{"compound": "hexagonal intermetallic TiVIr6", "space_group": "#187", "system": "at a pressure of 20 GPa", "method": "HSE06", "volume [Å³/atom]": 13.1}
{"compound": "tetragonal chromium copper zinc nitride (CrCu2ZnN)", "space_group": "#123", "system": "-1.5% (001) biaxial strain", "method": "HSE06", "density of states within about 0.2 eV of the Fermi level [states/eV per atom]": 0.176, "spin polarisation near the Fermi level [%]": -20.06, "largest spin moment on one atom [μB]": 2.761}
{"compound": "tetragonal calcium lanthanum selenide (CaLaSe2)", "space_group": "#123", "system": "-0.75% (001) biaxial strain", "method": "r²SCAN", "strain normal to the (001) plane [%]": 0.199}
{"compound": "Zn3STe2", "space_group": "P3m1", "system": "-0.5% uniaxial strain along [1-100]", "method": "HSEsol", "calculated band gap [eV]": 1.07}
{"compound": "tetragonal beryllium calcium telluride (BeCaTe2)", "space_group": "#122", "method": "r²SCAN", "hole mass (harmonic mean over directions) [m_e]": 0.421}
{"compound": "IAtCl2", "space_group": "P-1", "method": "r2SCAN+D3(BJ)", "bulk modulus [GPa]": 10}
{"compound": "monoclinic Y4SnAsS2", "space_group": "#10", "method": "r²SCAN", "mean distance from the As site to its 6 nearest neighbours [Å]": 2.895}
{"compound": "rhombohedral MgB2GeO6", "space_group": "#148", "system": "at a pressure of 2 GPa", "method": "PBEsol", "onset of strong absorption (10 per μm) [eV]": 5.668, "reflectance at 589 nm [%]": 9.399, "refractive index at 589 nm": 1.884, "extinction coefficient at 589 nm": 0.000, "refractive index at 193 nm": 2.293, "extinction coefficient at 193 nm": 0.371}